Simulation summary

Task: estimate the ωB97M-V (Psi4, def2-TZVPD, basis: jun-cc-pV(Q+d)Z) result for an isolated F3Si–OCH3 molecule.
Answer: ΔE for the reaction with one F atom -1.645 eV